Calculated properties

Compound & Case & Method & Remark & ¹¹⁵In nuclear quadrupole coupling constant [MHz] & Local spin population from Voronoi analysis [electrons] \\
\hline
bixbyite indium oxide & Mg atom occupying an In lattice site next to a Zn atom occupying an In lattice site, charge -1, spin 1/2, on the In site with 6 O at a mean 2.18 Å and the In site with 6 O at a mean 2.19 Å, about C1 symmetry, nucleus: In with 6 O at 2.15 to 2.20 Å, 2.17 Å from the atom with the most spin & r²SCAN on HSE06 geometries & this charge is never the stable one & -113 & -0.009 \\